First-principles data

AsCaH2Ni in No. 194 by DFT-r2SCAN => ε″ (interband, 0.5 eV) 9.0, ε″ (interband, 0.75 eV) 16, ε″ (interband, 1 eV) 23, ε″ (interband, 1.25 eV) 17, ε″ (interband, 1.5 eV) 8.2, ε″ (interband, 2 eV) 8.8
Ga2SiY in No. 123 by DFT-r2SCAN => ε″ (interband, 3 eV) 14, ε″ (interband, 5 eV) 6.2
Ni4Sb4Sr3 in No. 217 by DFT-r2SCAN => ε″ (interband, 3 eV) 8.3, ε″ (interband, 5 eV) 6.5
V3W3Si2 in R32 by DFT-r2SCAN => ε″ (interband, 3 eV) 25, ε″ (interband, 5 eV) 11
Ir6GaAl5 in Cmmm by DFT-r2SCAN => ε″ (interband, 0.5 eV) 17, ε″ (interband, 0.75 eV) 27, ε″ (interband, 1 eV) 28, ε″ (interband, 1.25 eV) 24, ε″ (interband, 1.5 eV) 20, ε″ (interband, 2 eV) 14
FeMnZr2 in No. 123 by DFT-r2SCAN => ε″ (interband, 0.5 eV) 47, ε″ (interband, 0.75 eV) 26, ε″ (interband, 1 eV) 16, ε″ (interband, 1.25 eV) 19, ε″ (interband, 1.5 eV) 20, ε″ (interband, 2 eV) 14
GeIrS3 in No. 11 by r²SCAN+rVV10 => ε″ (interband, 3 eV) 12, ε″ (interband, 5 eV) 9.7
antiperovskite InNNi3 by DFT-r2SCAN => ε″ (interband, 0.5 eV) 33, ε″ (interband, 0.75 eV) 26, ε″ (interband, 1 eV) 19, ε″ (interband, 1.25 eV) 17, ε″ (interband, 1.5 eV) 16, ε″ (interband, 2 eV) 8.5
CaGaRh2Sn in No. 129 by DFT-r2SCAN => ε″ (interband, 3 eV) 9.2, ε″ (interband, 5 eV) 5.1
CoIn8Sc2 in No. 123 by DFT-r2SCAN => ε″ (interband, 0.5 eV) 44, ε″ (interband, 0.75 eV) 42, ε″ (interband, 1 eV) 46, ε″ (interband, 1.25 eV) 35, ε″ (interband, 1.5 eV) 38, ε″ (interband, 2 eV) 30
Cu4Ir2La3 in No. 12 by DFT-r2SCAN => ε″ (interband, 3 eV) 16, ε″ (interband, 5 eV) 6.0
Bi6CaPd6 in No. 71 by DFT-r2SCAN => ε″ (interband, 0.5 eV) 87, ε″ (interband, 0.75 eV) 46, ε″ (interband, 1 eV) 39, ε″ (interband, 1.25 eV) 38, ε″ (interband, 1.5 eV) 29, ε″ (interband, 2 eV) 24
LaAg5Al2 in Immm by DFT-r2SCAN => ε″ (interband, 3 eV) 5.4, ε″ (interband, 5 eV) 5.9
CdCu2GeSe2Te2 in No. 42 by r²SCAN+rVV10 => ε″ (interband, 3 eV) 6.9, ε″ (interband, 5 eV) 9.3
Br6In2Tl3 in No. 12 by r²SCAN+rVV10 => ε″ (interband, 3 eV) 2.2, ε″ (interband, 5 eV) 7.2
AuGa4PtSc2 in No. 38 by DFT-r2SCAN => ε″ (interband, 3 eV) 15, ε″ (interband, 5 eV) 8.6